[r2SCAN ΔSCF on r2SCAN+rVV10 geometries] bare wurtzite ZnO(10-10), Cl atom (in Cl3Si; bonded to Si; Cl-Si 2.07 Å; one of 2 alike) of the adsorbed product of the step Si2Cl6 → SiCl3* + SiCl3* (SiCl3 = trichlorosilyl), coverage 0.75 per nm² (remark: its lab check passed, but had no case like this; the product may have lower forms): BE(Cl 2p3/2) relative to E_vac of the surface prior to adsorption (single-line experimental calibration) = 204.56 eV
[r2SCAN ΔSCF on r2SCAN+rVV10 geometries] clean (001) face of ZrO2 in the monoclinic phase, Cl atom (bonded to 2 Zr of the surface) of reacted SiMe3Cl (split into C3H9Si (on O) and Cl (on Zr)), coverage 0.93 per nm² (remark: its lab check passed, but had no case like this; the surface is metastable, as it has a lower form; other products may be lower): BE(Cl 2p3/2) relative to E_vac of the surface prior to adsorption (single-line experimental calibration) = 204.10 eV
[RPBE ΔSCF on r2SCAN+rVV10 geometries] bare Rh(111) slab, Cl atom (in Cl4W; bonded to W, and to Rh of the surface; one of 3 alike) of the adsorbed product of the step WCl5 → WCl4* + Cl*, coverage 1.01 per nm² (remark: its lab check passed, but had no case like this; the product may have lower forms): binding energy of the Cl 2p3/2 photoemission line (zero at the Fermi level, calibrated using one measured line) = 198.71 eV
[HSE06 ΔSCF on r2SCAN+rVV10 geometries] hydroxylated monoclinic HfO2(-111), with 2.3 terminal OH and 2.3 bridging OH per nm², Cl atom (bonded to Si; accepting an H bond from O) of intact adsorbed SiMe2Cl2, coverage 0.76 per nm² (remark: its lab check passed, but had no case like this; partly dissociated, with a bond stretched by over 18%; at best metastable, as a reacted form is lower): BE(Cl 2p3/2) relative to E_vac of the surface prior to adsorption (single-line experimental calibration) = 204.12 eV